Computed values

Ni2Pd3 (space group C2/c) was studied in r2SCAN, where its volume equals 13.5 Å³/atom.